At the r2SCAN+rVV10 level, the reaction O-H* + CoCl2(tmeda) → O-CoCl(tmeda)* + HCl (first ligand exchange; tmeda = tetramethylethylenediamine) on α-cristobalite SiO2(101) with 4.9 Q3 silanols (single Si-OH) per nm² (1.63 nm² supercell) shows a r(Co-O), bond formed, in the product geometry of 1.87 Å.